{"compound": "triclinic indium aluminum gallium selenide (In₂AlGaSe₄)", "space_group": "P1", "system": "+1.6% biaxial strain parallel to (001), zero out-of-plane strain", "method": "GGA-PBEsol", "remark": "without LO-TO splitting", "highest optical phonon frequency at Γ [cm-1]": 365}
{"compound": "tetragonal tin sulfide (Sn₄S₅)", "space_group": "I4/m", "system": "+1.2% isotropic strain within the (110) plane", "method": "PET-OMAD-S (machine-learned potential)", "remark": "without LO-TO splitting", "highest optical phonon frequency at Γ [cm-1]": 207}
{"compound": "hexagonal Cu-Ag compound CuAg", "space_group": "P6̄m2", "method": "GGA-PBEsol", "remark": "without LO-TO splitting", "highest optical phonon frequency at Γ [cm-1]": 218}
{"compound": "ZrGa2-type TiAl₂", "system": "-1% isotropic strain within the (100) plane", "method": "r²SCAN", "remark": "without LO-TO splitting", "highest optical phonon frequency at Γ [cm-1]": 373}